Simulation summary

| compound | case | theory | remark | result |
|---|---|---|---|---|
| the reaction CHCC* → CH* + C2* on Si-terminated CoSi2(111) precovered with 16.1 Si per nm² | 1.12 nm² cell | harmonic transition-state theory on r²SCAN+rVV10//rev-vdW-DF2 | the same calculation in rev-vdW-DF2 missed its lab check on clean surfaces' barriers; the barrier may be too high, as the path starts above the reactants' lowest state; the surface itself rearranges | log10 of the rate constant of the forward reaction in s⁻¹ at 200 °C -14.1; log10 of the rate constant of the forward reaction in s⁻¹ at 300 °C -9.4; log10 of the rate constant of the forward reaction in s⁻¹ at 400 °C -6.2 |
| reaction Ru(EtCp)(dmpd)* → Ru(cyclo[C(CHCH3)CHCHCHCH])(dmpd)* + H* on Ru(0001) precovered with 1.3 dmpd per nm² | 1.59 nm² cell, dmpd: 2,4-dimethylpentadienyl | harmonic transition-state theory on RPBE//rev-vdW-DF2 | may be too fast, as any rise to the separated fragments isn't counted; the reactant is unbound in this method, so this means little | log10 of the rate constant of the forward reaction in s⁻¹ at 200 °C 2.4; log10 of the rate constant of the forward reaction in s⁻¹ at 300 °C 4.2; log10 of the rate constant of the forward reaction in s⁻¹ at 400 °C 5.5 |
| CH$_{2}$NH$_{2}$(a) → CH$_{2}$NH(a) + H(a) step on the C49-TiSi$_{2}$(021) slab terminated by Si (bulk cell with a < c < b) | - | harmonic transition-state theory on RPBE//rev-vdW-DF2 | the surface itself rearranges | log10 of the rate constant of the forward reaction in s⁻¹ at 200 °C 0.7; log10 of the rate constant of the forward reaction in s⁻¹ at 300 °C 2.9; log10 of the rate constant of the forward reaction in s⁻¹ at 400 °C 4.4; log10 of the reverse rate coefficient in s⁻¹ per surface site at 300 °C, for unit coverages of the reacting species 3.7 |
| CH$_{2}$CH_ad → CH$_{2}$_ad + CH_ad on NiSi(010) (Ni/Si-term., b < a < c) | - | harmonic transition-state theory on r²SCAN+rVV10//rev-vdW-DF2 | the same calculation in rev-vdW-DF2 missed its lab check on barriers; the surface itself rearranges; the barrier may be too low, as DFT didn't follow the whole path | log10 of the rate constant of the forward reaction in s⁻¹ at 200 °C -1.7; log10 of the rate constant of the forward reaction in s⁻¹ at 300 °C 0.9; log10 of the rate constant of the forward reaction in s⁻¹ at 400 °C 2.7; log10 of the reverse rate coefficient in s⁻¹ per surface site at 300 °C, for unit coverages of the reacting species -2.7 |
| cleavage of SiFCH$_{3}$* into CH$_{3}$* and SiF* on IrSi(011) terminated by Si (axis convention b < a < c) | - | harmonic transition-state theory on rev-vdW-DF2 | this method missed its lab check on barriers | log10 of the rate constant of the forward reaction in s⁻¹ at 200 °C 3.4; log10 of the rate constant of the forward reaction in s⁻¹ at 300 °C 5.0; log10 of the rate constant of the forward reaction in s⁻¹ at 400 °C 6.2; log10 of the reverse rate coefficient in s⁻¹ per surface site at 300 °C, for unit coverages of the reacting species 5.8 |
| surface reaction Al(CH$_{3}$)ClI* → Al(CH$_{3}$)I* + Cl* on the Al-terminated γ-TiAl(110) surface | - | harmonic transition-state theory on RPBE//rev-vdW-DF2 | - | log10 of the rate constant of the forward reaction in s⁻¹ at 200 °C 10.7; log10 of the rate constant of the forward reaction in s⁻¹ at 300 °C 11.0; log10 of the rate constant of the forward reaction in s⁻¹ at 400 °C 11.3; log10 of the reverse rate coefficient in s⁻¹ per surface site at 300 °C, for unit coverages of the reacting species 11.7; log10 of the reactive sticking coefficient at 300 °C 0.0 |
| the reaction MoOF4* + Si(CH3)3* → MoOF3* + SiF(CH3)3* on Mo(110) | - | harmonic transition-state theory on RPBE//rev-vdW-DF2 | only an estimate, as no saddle converged | 200 °C forward rate constant per site at unit coverages, log10(k/s⁻¹) 7.5; 300 °C forward rate constant per site at unit coverages, log10(k/s⁻¹) 8.6; 400 °C forward rate constant per site at unit coverages, log10(k/s⁻¹) 9.4; log10 of the reverse rate coefficient in s⁻¹ per surface site at 300 °C, for unit coverages of the reacting species -0.6 |
| elementary step SiH$_{2}$Br* + * → SiHBr* + H* on tetragonal WSi$_{2}$(112) with Si termination | - | harmonic transition-state theory on rev-vdW-DF2 | this method missed its lab check on barriers; the surface itself rearranges | log10 of the rate constant of the forward reaction in s⁻¹ at 200 °C 7.3; log10 of the rate constant of the forward reaction in s⁻¹ at 300 °C 8.1; log10 of the rate constant of the forward reaction in s⁻¹ at 400 °C 8.7; log10 of the reverse rate coefficient in s⁻¹ per surface site at 300 °C, for unit coverages of the reacting species 4.8 |
| reaction Rh(CH2CHCHCH2)(Cp)* → Rh(Cp)* + CH2CHCHCH2* on Rh(111) | - | harmonic transition-state theory on r²SCAN+rVV10//rev-vdW-DF2 | the same calculation in rev-vdW-DF2 missed its lab check on barriers; DFT didn't follow the whole path; the slab's lower magnetic state isn't used | log10 of the rate constant of the forward reaction in s⁻¹ at 200 °C 5.4; log10 of the rate constant of the forward reaction in s⁻¹ at 300 °C 6.7; log10 of the rate constant of the forward reaction in s⁻¹ at 400 °C 7.7; log10 of the reverse rate coefficient in s⁻¹ per surface site at 300 °C, for unit coverages of the reacting species 1.3; log10 of the reactive sticking coefficient at 300 °C 0.0 |
| the reaction MoBr4* + Si* → MoBr3* + SiBr* on Mo/Si-terminated tetragonal MoSi2(110) | - | harmonic transition-state theory on RPBE//rev-vdW-DF2 | - | 200 °C forward rate constant per site at unit coverages, log10(k/s⁻¹) 2.4; 300 °C forward rate constant per site at unit coverages, log10(k/s⁻¹) 4.3; 400 °C forward rate constant per site at unit coverages, log10(k/s⁻¹) 5.6; log10 of the reverse rate coefficient in s⁻¹ per surface site at 300 °C, for unit coverages of the reacting species 9.0 |
| H$_{2}$O* + Cl* → HCl* + OH* on W(110) | - | harmonic transition-state theory on rev-vdW-DF2 | this method missed its lab check on barriers | 200 °C forward rate constant per site at unit coverages, log10(k/s⁻¹) -1.1; 300 °C forward rate constant per site at unit coverages, log10(k/s⁻¹) 1.5; 400 °C forward rate constant per site at unit coverages, log10(k/s⁻¹) 3.3; log10 of the reverse rate coefficient in s⁻¹ per surface site at 300 °C, for unit coverages of the reacting species 9.4 |
| the reaction AlH2(Me-amd)* → AlH(Me-amd)* + H* on Al-terminated RuAl(100) | Me-amd: N,N'-dimethylacetamidinate | harmonic transition-state theory on rev-vdW-DF2 | this method missed its lab check on barriers | log10 of the rate constant of the forward reaction in s⁻¹ at 200 °C 1.9; log10 of the rate constant of the forward reaction in s⁻¹ at 300 °C 3.9; log10 of the rate constant of the forward reaction in s⁻¹ at 400 °C 5.3; log10 of the reverse rate coefficient in s⁻¹ per surface site at 300 °C, for unit coverages of the reacting species 8.6; log10 of the reactive sticking coefficient at 300 °C 0.0 |
| AlH$_{3}$* + CuCl* → AlH$_{3}$Cl* + Cu* on θ-CuAl$_{2}$(001) (Al termination) | - | harmonic transition-state theory on rev-vdW-DF2 | this method missed its lab check on barriers; the saddle is only one stage's, and another may be higher; DFT didn't follow the whole path | 200 °C forward rate constant per site at unit coverages, log10(k/s⁻¹) 9.0; 300 °C forward rate constant per site at unit coverages, log10(k/s⁻¹) 9.8; 400 °C forward rate constant per site at unit coverages, log10(k/s⁻¹) 10.3 |
| the reaction Al(CH3)2Cl* + TiCl4* → Al(CH3)2Cl2* + TiCl3* on Al-terminated Al3Ti(110) | - | harmonic transition-state theory on RPBE//rev-vdW-DF2 | an adsorbate has partly split; close to its periodic image, so may depend on the cell's size | 200 °C forward rate constant per site at unit coverages, log10(k/s⁻¹) -1.6; 300 °C forward rate constant per site at unit coverages, log10(k/s⁻¹) 0.8; 400 °C forward rate constant per site at unit coverages, log10(k/s⁻¹) 2.5 |
| CH$_{3}$CH(a) → CH$_{2}$CH(a) + H(a) on the (110) face of CsCl-prototype RuSi terminated by both Ru and Si | - | harmonic transition-state theory on rev-vdW-DF2 | this method missed its lab check on barriers | log10 of the rate constant of the forward reaction in s⁻¹ at 200 °C 9.6; log10 of the rate constant of the forward reaction in s⁻¹ at 300 °C 10.1; log10 of the rate constant of the forward reaction in s⁻¹ at 400 °C 10.5; log10 of the reverse rate coefficient in s⁻¹ per surface site at 300 °C, for unit coverages of the reacting species 8.0 |
| surface reaction CH$_{3}$CH(CH$_{3}$)NCCHN_ads → CH$_{3}$C(CH$_{3}$)NCCHN_ads + H_ads on CoAl(110), Al/Co termination | - | harmonic transition-state theory on r²SCAN+rVV10//rev-vdW-DF2 | the same calculation in rev-vdW-DF2 missed its lab check on barriers; the energy of spin polarization is rev-vdW-DF2's; the slab's lower magnetic state isn't used | log10 of the rate constant of the forward reaction in s⁻¹ at 200 °C 5.2; log10 of the rate constant of the forward reaction in s⁻¹ at 300 °C 6.5; log10 of the rate constant of the forward reaction in s⁻¹ at 400 °C 7.5; log10 of the reverse rate coefficient in s⁻¹ per surface site at 300 °C, for unit coverages of the reacting species -0.1 |